Calculations on the reaction O-InMe2* + H2Se → O-InMe(SeH)* + CH4 (co-reactant's ligand exchange; following O-H* + InMe3 → O-InMe2* + CH4; the grafted In is bonded to one O and one OH of the surface) on SiO$_2$(101) (α-cristobalite, 4.9 single silanols/nm²) (1.63 nm² surface cell) with HSE06-D3(BJ)//r2SCAN+rVV10 with a ωB97M-V cluster correction (remark: r2SCAN+rVV10 missed its lab check on barriers) yield a ΔE‡ relative to the adsorbed reactants of 0.87 eV, a TS energy relative to isolated reactants of 0.43 eV and an E$_a$,rev (from adsorbed products) of 2.00 eV.
With r2SCAN+rVV10, we obtain for the reaction GeH3SiH3(g) + H* → SiH3* + GeH4(g) (exchange with a surface group; the two bonds swap partners) at a surface Ge atom on Ge(111) surface covered with adsorbed hydrogen (surface cell area 1.25 nm²) (remark: not checked against measurements) an activation energy with respect to the adsorbed reactant of 2.12 eV, an E$_{TS}$ relative to separated reactants of 1.92 eV, an activation energy of the reverse reaction starting from the adsorbed products of 2.33 eV and an effective energy barrier including the desorption step (largest climb from any state to any later state) of 2.12 eV.